Simulation summary

| Formula | Space group | System | Method | Remark | Result |
|---|---|---|---|---|---|
| zinc-blende Ge0.5Si0.5 | #216 | zirconium incorporated on the silicon sublattice, ordered structure, neutral charge state, off-center Zr, defect concentration 1×10²⁰ cm⁻³ | PBEsol (partly with r2SCAN force constants) + T-matrix and Boltzmann transport | the same calculation in r2SCAN missed its lab check; from a small supercell, whose images affect the defect strongly; the real, disordered material conducts heat much less well | κL (300 K, defect mass perturbation only) 66.4 W/m·K; κL (300 K, defect IFC perturbation only) 36.4 W/m·K |
| Si(100)-(2×1):H,OH with one of each on every dimer and all OH along the same edge of the row | - | Si atom (in SiH3; bonded to 3 H, and to O of the surface) of reacted Si2H6 (split into SiH3 (on Si) and H4OSi (with OH from the slab, with no bond to the surface)), surface coverage 0.85 nm⁻² | r2SCAN+rVV10 | other products may be lower | distance from Si to its nearest bonded H neighbour 1.48 Å; longest Si–H bond length 1.49 Å; Si(adsorbate)-O(surface) bond distance 1.64 Å; z coordinate relative to the highest non-hydrogen atom of the slab without adsorbate 1.7 Å |
| dissociation of Si2H6* into SiH3SiH2* and H* on the Si-terminated (112) surface of tetragonal MoSi2 precovered with 16.9 Si/nm² | - | surface cell area 1.24 nm² | optB88-vdW//rev-vdW-DF2 | the same calculation in rev-vdW-DF2 missed its lab check on clean surfaces' barriers; the layer has a lower arrangement that the search missed; the surface itself rearranges; counts from the reactant's rearranged layer; it binds differently on the clean surface | ΔΔE_TS (covered − clean, each vs. gas phase) -0.21 eV |
| rutile-structured TiO2 with 2 aluminum substituted for titanium and 1 missing oxygen atom per 16 formula units | - | lowest arrangement found, (101) film at 0% biaxial strain, space group Fmm2 | r2SCAN+rVV10 | not checked against measurements; functionals give different space groups; for one orientation of the dopants | O weight at the valence band maximum (VBM) 0.98; Ti contribution to the conduction band minimum 0.95; O contribution to the conduction band minimum 0.05 |
| α-quartz silicon dioxide | #154 | iron incorporated on the silicon sublattice, charge -1, spin 5/2, about C2 symmetry, nucleus: Si with 4 O at 1.58 to 1.63 Å, 3.14 Å from the atom with the most spin, mean of 2 alike | DD-PBE0 on HSE06 geometries | the isotropic part lacks core polarization | ²⁹Si isotropic hyperfine coupling constant -4.42 MHz; silicon-29 dipolar hyperfine coupling constant (A∥ − A_iso)/2 -0.69 MHz |
| a-In–Ga–Zn–O with cation ratio In:Ga:Zn = 3:1:2 | - | undefected | r2SCAN with semicore states | such values missed their lab check, which had only other elements; a learned potential made the glass | ¹¹⁵In C_Q magnitude averaged over sites and over 7 quenched models 224 MHz; average absolute indium-115 quadrupole coupling constant C_Q (smallest of 7 quenched samples) 209 MHz; maximum over 7 quenched structures of the average absolute quadrupolar coupling C_Q for ¹¹⁵In 240 MHz; scatter (1σ) of the mean size of the quadrupole coupling C_Q of ¹¹⁵In (over 7 quenched samples) 12 MHz |
| a free-standing (001) film of 4 cation layers cut from polar orthorhombic (Pca21) HfO2 | - | polar axis c, with 2 × (O replaced by 2 F) on each face per 26 Å² cell, faces named by its polarization as cut | PBEsol on r2SCAN+rVV10 geometries | not checked against measurements; the film left that phase as it relaxed, and what it became depends on the search; rough, as the bare film leaves this phase | ΔE_rxn per O exchanged for 2 F (clean-slab reference, HF consumed, H2O formed, negative if favored) -2.449 eV |
| bare C54-TiSi2(001) | - | Si atom (bonded to 2 N and 2 C) of intact adsorbed SiMe2(NMe2)2, coverage 0.64 per nm² | r2SCAN ΔSCF on r2SCAN+rVV10 geometries | not checked against measurements; the thin slab distorts; the surface is metastable, as it has a lower form | initial-state part of the Si 2p3/2 shift (relative to Si bonded to 2 N and 2 C in gaseous SiMe2(NMe2)2, after adding the adsorbate-free surface's work function) 1.58 eV |